Computed values

We ran PBE+D3(BJ) on a sheet of Ga2SeS [Cm] (1 layer) (remark: doubtful) and found that its m_h* (harmonic average over directions) is 2.857 mₑ.